{"formula": "LaYAsSb", "sg": "R3m", "case": "neutral La-on-Y antisite defect, 28-atom simulation cell", "xc": "PBEsol", "density of states within about 0.4 eV of the Fermi energy [states/eV per atom]": 0.198}
{"formula": "MgRh2Pt", "sg": "P4/mmm", "case": "Pd substitutional on Rh, 1/16 substitution", "xc": "LDA", "density of states within about 0.4 eV of the Fermi energy [states/eV per atom]": 0.885}